interstitial H near the interface of pseudomorphic Si on Si0.75Ge0.25(001), 6.8 Å into Si, measured from interface 1, 2 Si bonds (q = +1), 1 Si bonds (q = -1) | TASK (remark: one site in one model; a metastable level in HSE06; the same calculation in HSE06 missed its lab check) | 0/-1 trap level above the Si0.75Ge0.25 valence band edge 0.41 eV